| crystal | system | functional | remark | Ru 3d5/2 core-level shift with respect to the substrate line [eV] | initial-state term of ΔEB(Ru 3d5/2) relative to the substrate line [eV] | final-state contribution to the Ru 3d5/2 core-level shift relative to the substrate peak [eV] |
|---|---|---|---|---|---|---|
| clean RuAl(110) | surface Ru atom (bonded to 6 Al and 4 Ru, and to N of the adsorbate; 0.3 Å above the adsorbate-free surface's top heavy atom; one of 2 alike) beside intact adsorbed Ta(NMe2)5, 1.00 nm⁻² coverage | r2SCAN ΔSCF on r2SCAN+rVV10 geometries | its lab check passed, but had no case like this; at best metastable, as a reacted form is lower | 0.35 | 0.42 | -0.07 |